Q: What does r2SCAN+rVV10 give for (2,4-dimethylpentadienyl)(ethylcyclopentadienyl)ruthenium adsorbed on a full inhibitor layer of acetylacetone (enol) (bound by Hacac → C5H7O2* + ½ H2; 3.4 per nm²) on bare TiN(100) surface (1.78 nm² supercell) (remark: its electronic state is in doubt)?
A: The closest-contact distance r_min from adsorbate H to inhibitor H is 2.18 Å, the precursor Ru height above the top non-hydrogen atom of the undisturbed layer is 3.4 Å and the net Bader charge of the adsorbed molecule is 0.00 e.

Task: estimate the r2SCAN+rVV10 result for bis(ethylcyclopentadienyl)ruthenium adsorbed on a full inhibitor layer of butanethiol (bound by BuSH → C4H9S* + ½ H2; 6.1 per nm²) on clean copper (111) surface (1.48 nm² supercell).
Answer: closest-contact distance r_min from adsorbate H to inhibitor H 2.17 Å, precursor Ru height above the top non-hydrogen atom of the undisturbed layer 4.0 Å and net Bader charge of the adsorbed molecule 0.00 e

Task: estimate the r2SCAN+rVV10 result for (cyclopentadienyl)tris(dimethylamido)hafnium adsorbed on a full inhibitor layer of acetic acid (bound by AcOH → C2H3O2* + ½ H2; 7.6 per nm²) on clean ruthenium (0001) surface (1.57 nm² supercell).
Answer: closest-contact distance r_min from adsorbate H to inhibitor H 2.24 Å, precursor Hf height above the top non-hydrogen atom of the undisturbed layer 4.4 Å and net Bader charge of the adsorbed molecule 0.01 e

Q: What does r2SCAN+rVV10 give for tetrakis(dimethylamido)hafnium adsorbed on a full inhibitor layer of bis(dimethylamino)dimethylsilane (bound by SiMe2(NMe2)2 + H* → SiC4H12N* + C2H7N; 2.1 per nm²) on amorphous SiO2 surface with an OH density of 4.1 nm⁻² (1.45 nm² supercell) (remark: one patch of a glass that a learned potential made; the slab has a lower form)?
A: The closest-contact distance r_min from adsorbate H to inhibitor H is 2.24 Å, the precursor Hf height above the top non-hydrogen atom of the undisturbed layer is 2.2 Å and the net Bader charge of the adsorbed molecule is 0.00 e.

Task: estimate the r2SCAN+rVV10 result for tetrakis(dimethylamido)hafnium adsorbed on a full inhibitor layer of 2,2,6,6-tetramethyl-3,5-heptanedione (enol) (bound by Hthd + OH* → C11H19O2* + H2O; 1.7 per nm²) on amorphous HfO2 surface with an OH density of 6.7 nm⁻² (1.19 nm² supercell) (remark: one patch of a glass that a learned potential made).
Answer: closest-contact distance r_min from adsorbate H to inhibitor H 2.28 Å, precursor Hf height above the top non-hydrogen atom of the undisturbed layer 1.3 Å and net Bader charge of the adsorbed molecule 0.01 e

Q: What does r2SCAN+rVV10 give for bis(ethylcyclopentadienyl)ruthenium adsorbed on a full inhibitor layer of butanal (bound by butanal → C4H7O* + ½ H2; 5.9 per nm²), less one molecule per cell, on clean molybdenum (110) surface (1.54 nm² supercell)?
A: The closest-contact distance r_min from adsorbate H to inhibitor H is 2.15 Å, the precursor Ru height above the top non-hydrogen atom of the undisturbed layer is 1.8 Å and the net Bader charge of the adsorbed molecule is 0.01 e.

Task: estimate the r2SCAN+rVV10 result for tricarbonyl(trimethylenemethane)ruthenium adsorbed on a full inhibitor layer of ethanol (bound by EtOH → C2H5O* + ½ H2; 5.4 per nm²), less one molecule per cell, on clean cobalt (0001) surface (1.47 nm² supercell) (remark: the reference layer relaxed to a lower form).
Answer: closest-contact distance r_min from adsorbate H to inhibitor H 2.24 Å, precursor Ru height above the top non-hydrogen atom of the undisturbed layer 2.7 Å and net Bader charge of the adsorbed molecule -0.02 e

Q: What does r2SCAN+rVV10 give for bis(ethylcyclopentadienyl)ruthenium adsorbed on a full inhibitor layer of butanal (bound by butanal → C4H7O* + ½ H2; 4.0 per nm²) on clean tungsten (110) surface (1.48 nm² supercell)?
A: The closest-contact distance r_min from adsorbate H to inhibitor H is 2.00 Å, the precursor Ru height above the top non-hydrogen atom of the undisturbed layer is 2.8 Å and the net Bader charge of the adsorbed molecule is 0.01 e.

Q: What does r2SCAN+rVV10 give for Mo(C6H6)2 adsorbed on a full inhibitor layer of aniline (bound by aniline + OH* → C6H6N* + H2O; 4.5 per nm²) on amorphous Al2O3 surface with an OH density of 7.2 nm⁻² (1.11 nm² supercell) (remark: one patch of a glass that a learned potential made; the slab has a lower form)?
A: The closest-contact distance r_min from adsorbate H to inhibitor H is 2.26 Å, the precursor Mo height above the top non-hydrogen atom of the undisturbed layer is 3.0 Å and the net Bader charge of the adsorbed molecule is 0.01 e.

Task: estimate the r2SCAN+rVV10 result for bis(ethylbenzene)molybdenum adsorbed on a full inhibitor layer of acetic acid (bound by AcOH + NH2* → C2H3O2* + NH3; 4.3 per nm²), less one molecule per cell, on amorphous Si3N4 with 4.3×10¹⁴ cm⁻² NH2 and 4.3×10¹⁴ cm⁻² NH (1.16 nm² supercell) (remark: one patch of a glass that a learned potential made; the slab has a lower form).
Answer: closest-contact distance r_min from adsorbate H to inhibitor H 2.16 Å, precursor Mo height above the top non-hydrogen atom of the undisturbed layer 1.5 Å and net Bader charge of the adsorbed molecule 0.04 e